According to DFT-r2SCAN, V17B36 (P6/mmm) (no spin) has a ΔHf of -0.74 eV per atom.
At the DFT-HSE06 level, HgScInSnS6 (P2/c) shows a computed minimum direct energy gap of 2.16 eV.
At the DFT-r2SCAN level, a (210)-oriented PdSe surface (P42/m) shows a CH4 adsorption energy ΔE_ads in the molecular state from r2SCAN of -0.12 eV.
At the DFT-r2SCAN level, a (0001)-oriented Li2Ca11Mg21Ge2O36 surface (P3m1) (remark: may be polar) shows a surface energy γ of 2.01 J m⁻².
At the DFT-r2SCAN level, Hf11Al3B16 (P-3m1) shows a net magnetization of 0.00 μ_B/atom.
At the DFT-HSE06 level, Sr3YAlNb4SiO14 (P21) shows a computed minimum direct energy gap of 2.47 eV.
At the DFT-r2SCAN level, MnIr2 (I4/mmm) shows a ΔHf of -0.28 eV per atom.
At the DFT-r2SCAN level, SrMgB2O5 (C2/c) shows a density of 3.67 g/cm^3, an E_hull (compound itself excluded from the hull) of 13 meV/atom and a crystal binding energy relative to isolated atoms of 6.26 eV per atom. Experimentally, SrMgB2O5 (P21/c) has a density of 3.499 g/cm³ (calculated from X-ray cell, X-ray diffraction).